Task: estimate the LDA on r2SCAN+rVV10 geometries result for a freestanding ZrO2 membrane with (010) faces and 6 cation layers, derived from the polar oIII polymorph (Pca2_1) (c is the polar axis, 2×1 in-plane supercell, bare, 1 Ge on Zr sites per 54 Å² cell, in the outermost cation layer) (remark: not checked against measurements).
Answer: solution energy (rutile GeO2 consumed, monoclinic ZrO2 formed) -0.117 eV per Ge and vacuum-level step change ΔΔE_vac (doped minus undoped, dopant side minus opposite side) -0.18 eV